intermetallic FeRhNi2 (#123), neutral Rh-on-Fe antisite defect (RhFe), 32-atom cell by DFT-r2SCAN → electronic DOS in a window of about ±0.4 eV centered on the Fermi energy 0.648 states/eV per atom, electron spin polarization in an energy window around E_F -36.92 %, net spin magnetisation per cell 42.68 Bohr magnetons, highest spin magnetic moment among all atomic sites 3.306 Bohr magnetons